With r²SCAN+rVV10, we obtain for K2ZnF4 (I4/mmm) a formation energy of -2.91 eV per atom.
Calculations on Lu2MgNiCd (Amm2) with r²SCAN yield a formation energy of -0.30 eV per atom.
Calculations on Sc2Ni2SnSb (P-4m2) with r²SCAN yield a formation energy of -0.82 eV per atom.
Calculations on cubic Sr2Pd6B (Fm-3m, #225) with GGA-PBEsol yield a formation energy of -0.56 eV per atom.
Calculations on monoclinic Na3ErCl6 (P2_1/c, #14) with r²SCAN+rVV10 yield a formation energy of -2.37 eV per atom.
Calculations on UO2Cl2 (Pnma) with r²SCAN yield a formation energy of -2.62 eV per atom. As measured, UO2Cl2 (Pnma) has a formation enthalpy of -1243.9 kJ/mol (298.15 K).
With r²SCAN, we obtain for rhombohedral Ti5Al2C4 (R-3m, #166) a formation energy of -0.80 eV per atom.
Calculations on orthorhombic IrPtSi3 (Pnma, #62) with r²SCAN yield a formation energy of -0.53 eV per atom.
Calculations on Hf8P9Se7 (P4mm) with r²SCAN+rVV10 yield a formation energy of -1.18 eV per atom.
Calculations on monoclinic La2CO2 (C2/m, #12) with r²SCAN+rVV10 yield a formation energy of -2.59 eV per atom.
With r²SCAN+U, we obtain for rhombohedral Ca2NiMnO6 (R3, #146) a formation energy of -2.12 eV per atom.
With r²SCAN+rVV10, we obtain for cubic zirconium oxide (Fm-3m, #225) a formation energy of -3.76 eV per atom. Experimentally, ZrO2 (baddeleyite, P21/c) has a formation enthalpy of -1100.6 kJ/mol (298 K).